BaIn2Se2Te2 (space group Cccm, #66) by PBEsol → transverse sound velocity vt of the polycrystalline aggregate 1.463 km/s, elastic Debye temperature θD 150.0 K
Mg2CuAlSe4 (space group I-42m, #121), (100) biaxial strain, ε = -3% by DD-r²SCANH → computed band-gap energy 3.33 eV
ordered GaTe0.75Se0.25 (space group P3m1, #156), under an applied pressure of 4.5 GPa by rVV10 → volume 26.9 Å3/atom
CaPb2Te3 (space group Immm, #71) by LDA → volume 31.7 Å3/atom